We ran r2SCAN on an In atom (bonded to 5 O; 3.05 Å from the defect) at interstitial H (charge +1; as a hydroxyl; nearest metals Ga at 2.5 Å, Zn at 2.5 Å, Zn at 2.7 Å, Ga at 2.8 Å and Ga at 3.0 Å) in InGaZnO4 with an amorphous structure (remark: such values missed their lab check, which had only other elements; a learned potential made the glass; includes a lasting rearrangement of the glass) and found that its quadrupole coupling constant C_Q of ¹¹⁵In is 120 MHz and its asymmetry η_Q of the quadrupole coupling tensor is 0.82.
When an In atom (bonded to 6 O at 2.08 to 2.63 Å) in amorphous In-Ga-Zn oxide (In:Ga:Zn = 2:1:2) (defect-free, quenched sample 2) is calculated with r2SCAN (remark: such values missed their lab check, which had only other elements; a learned potential made the glass), the quadrupole coupling constant C_Q of ¹¹⁵In is -130 MHz and the asymmetry η_Q of the quadrupole coupling tensor is 0.64.
When an In atom (bonded to 5 O; 3.60 Å from the defect) at interstitial H (charge -1; as H on metal; nearest metals In at 1.9 Å, In at 2.3 Å, In at 2.9 Å, Ga at 3.1 Å and Ga at 3.4 Å) in amorphous In-Ga-Zn oxide (In:Ga:Zn = 10:1:1) is calculated with r2SCAN (remark: such values missed their lab check, which had only other elements; a learned potential made the glass; usually not the lowest form at this charge), the quadrupole coupling constant C_Q of ¹¹⁵In is 246 MHz and the asymmetry η_Q of the quadrupole coupling tensor is 0.31.
When an In atom (bonded to 4 O and 1 H; to 6 O without the defect; 2.00 Å from the defect) at an O vacancy holding two H (charge 0; as two H on metals; the missing O was bonded to 1 In and 2 Ga; nearest metals Ga at 1.9 Å, In at 2.4 Å, In at 3.1 Å, Ga at 3.3 Å and Ga at 3.4 Å) in indium gallium oxide (amorphous, 1 In per 2 Ga) is calculated with r2SCAN (remark: such values missed their lab check, which had only other elements; a learned potential made the glass; includes a lasting rearrangement of the glass), the quadrupole coupling constant C_Q of ¹¹⁵In is -315 MHz and the asymmetry η_Q of the quadrupole coupling tensor is 0.36.
We ran LAK on r2SCAN geometries on an In atom (bonded to 5 O; 3.64 Å from the defect) at interstitial H (charge +1; as a hydroxyl; nearest metals Zn at 2.5 Å, Ga at 2.5 Å, In at 2.6 Å, Ga at 2.7 Å and In at 2.8 Å) in amorphous multicomponent oxide with In, Ga and Zn cations in a mole ratio of 2:1:1 (remark: such values missed their lab check, which had only other elements; a learned potential made the glass) and found that its quadrupole coupling constant C_Q of ¹¹⁵In is -185 MHz.
We ran HSE06 on r2SCAN geometries on an In atom (bonded to 6 O; 3.99 Å from the defect) at interstitial H (charge -1; as H on metal; nearest metals Zn at 1.7 Å, In at 2.0 Å, In at 2.6 Å, Zn at 3.0 Å and Ga at 3.1 Å) in amorphous multicomponent oxide with In, Ga and Zn cations in a mole ratio of 1:2:1 (remark: such values missed their lab check, which had only other elements; a learned potential made the glass; usually not the lowest form at this charge) and found that its quadrupole coupling constant C_Q of ¹¹⁵In is -239 MHz.
When an In atom (bonded to 6 O at 2.10 to 2.41 Å) in amorphous multicomponent oxide with In, Ga and Zn cations in a mole ratio of 4:2:3 (melt-quench model no. 1, without defects) is calculated with LAK on r2SCAN geometries (remark: such values missed their lab check, which had only other elements; a learned potential made the glass), the quadrupole coupling constant C_Q of ¹¹⁵In is -230 MHz.
We ran HSE06 on r2SCAN geometries on an In atom (bonded to 5 O; 2.36 Å from the defect) at an O vacancy (charge +2; the missing O was bonded to 2 In and 2 Zn; nearest metals In at 2.4 Å, Zn at 2.5 Å, Zn at 2.5 Å, In at 2.7 Å and Zn at 3.0 Å) in amorphous In-Ga-Zn oxide (In:Ga:Zn = 5:1:3) (remark: such values missed their lab check, which had only other elements; a learned potential made the glass) and found that its quadrupole coupling constant C_Q of ¹¹⁵In is 254 MHz.